DFT results

| Formula | Case | Method | Remark | E_act (adsorbed reactants → TS) [eV] | Barrier height measured from the separated reactants [eV] | Activation barrier for the reverse reaction, starting from the adsorbed products [eV] | Overall activation energy (maximum energy increase from any state to any later state, including desorption) [eV] |
|---|---|---|---|---|---|---|---|
| Cl-passivated Si(001)-2×1 | reaction BH3(g) + Cl* → BH2* + HCl(g) (exchange with a surface group; the two bonds swap partners) at a surface Si atom, 2.36 nm² cell | HSE06-D3(BJ)//r²SCAN+rVV10 with a ωB97M-V cluster correction | not checked against measurements | 2.08 | 1.89 | 1.48 | 2.08 |
| α-cristobalite SiO2(101) at a hydroxyl coverage of 4.9 nm⁻² (one OH per silanol Si) | reaction O-H* + SiH2I2 → O-SiHI2* + H2 (first ligand exchange), 1.63 nm² cell | HSE06-D3(BJ)//r²SCAN+rVV10 with a ωB97M-V cluster correction | r2SCAN+rVV10 missed its lab check on barriers | 1.64 | 0.93 | 2.37 | 1.64 |